Computed values

α-cristobalite SiO2(101) with 4.9 F per nm², then modified (O replaced by 2 F: 3.7 per nm²), recoil ejection of OSiF3 from the surface, single trajectory, recoil energy 13.1 eV, whole OSiF₃ group kicked along the outward surface normal, 1 O–Si bond to the surface, group's O atom 2.54 Å below the topmost atom, 1.63 nm² cell, 0 K
functional: r²SCAN molecular dynamics
change in OSiF₃ height from 0 to 134.38 fs: 3.50 Å